Computed values

crystal  space group  case  method  V/N [Å3/atom]
CdZnO2  R3m  -  MACE-MPA-0 (machine-learned potential)  14.6
ScGe2TaO6  Fm-3m  -  DFT-LDA  12.3
ordered InTe0.5Se0.5  R3m  -  PET-OMAD-S+D3(BJ) (machine-learned potential)  29.9
Tc2Al  I4/mmm  -0.75% uniaxial strain along [001]  DFT (PBEsol)  13.7